Calculated properties

r2SCAN gives LaPdPt3B in P6/mmm a shear modulus of 67.9 GPa and a Young's modulus of 180 GPa.

r²SCAN+U gives Cu4Mo5O17 in P-1 a shear modulus of 29 GPa and a Young's modulus of 78 GPa.